F-adsorbed bcc W(110), 1 F atom per simulation cell, 114 Å² surface supercell by LAK + Boltzmann transport (remark: the same calculation in r2SCAN missed its lab check) => diffusivity of surface scattering, 1 - p (0 if perfectly specular) 0.260, excess resistivity × film thickness per surface, thick-film limit, mean over current directions 4.24 μΩ cm nm, (ρ − ρ_bulk)·d per surface of a thick film, current parallel to [001] 5.78 μΩ cm nm, (ρ − ρ_bulk)·d per surface of a thick film, current parallel to [1-10] 2.68 μΩ cm nm, diffuse scattering cross section per defect 26.3 Å², excess ρ·t over the clean surface for a normalized defect density of 1 nm⁻² 4.29 μΩ cm nm
CsCl-type RhAl(110) with 8.0 C atoms/nm², randomly deposited and annealed, 2 structures sampled and averaged, surface repeat unit of 100 Å² by LAK + Boltzmann transport (remark: the same calculation in r2SCAN missed its lab check on pure metals; a wider cell would probably scatter more) => diffusivity of surface scattering, 1 - p (0 if perfectly specular) 0.668, excess resistivity × film thickness per surface, thick-film limit, mean over current directions 19.56 μΩ cm nm, (ρ − ρ_bulk)·d per surface of a thick film, current parallel to [001] 24.13 μΩ cm nm, (ρ − ρ_bulk)·d per surface of a thick film, current parallel to [1-10] 15.12 μΩ cm nm